amorphous SiO<sub>2</sub> with 4.1 OH/nm², reaction Ru(tmm)(CO)3 → Ru(tmm)(CO)2* + CO (Ru(tmm)(CO)3 = tricarbonyl(trimethylenemethane)ruthenium), surface cell area 1.45 nm² | r2SCAN+rVV10 (remark: one patch of a glass that a learned potential made; the saddle may be that of another motion; the slab has a lower form) | Bader charge of the reacting O atom at the transition state: -1.49 e | Bader charge of the reacting Ru atom at the transition state: 0.85 e | Bader charge of the reacting C atom at the transition state: 1.20 e
acid hydrolysis of the Si–C bond in Si(OH)<sub>2</sub>F-CH<sub>2</sub>SiH<sub>3</sub> (a cluster model of SiC or SiCO) by H<sub>3</sub>O⁺ in aqueous solution, direct mechanism with no adduct intermediate, 3 additional explicit waters, etchant concentration 1 mol/L | ωB97M-V/SMD//B3LYP-D4 (remark: this method missed its lab check; the change with temperature is unreliable; probably too high, as the hydronium must stay beside the bond) | Gibbs free energy barrier at 80 °C (largest rise from the reactants or any preceding minimum): 183.4 kJ mol⁻¹ | log10(k<sub>Eyring</sub>/s⁻¹) per bond at 80 °C with 1 mol/L etchant: -14.3 | Gibbs free energy barrier at 160 °C (largest rise from the reactants or any preceding minimum): 199.4 kJ mol⁻¹ | log10(k<sub>Eyring</sub>/s⁻¹) per bond at 160 °C with 1 mol/L etchant: -11.1